Simulation summary

Within DFT-r2SCAN, ScRhBi (F-43m, No. 216) is found to have a net spin moment of 0.00 Bohr magnetons per atom.
Within r2SCAN+rVV10, TlI<sub>3</sub> (R-3m, No. 166) is found to have a net spin moment of 0.00 Bohr magnetons per atom.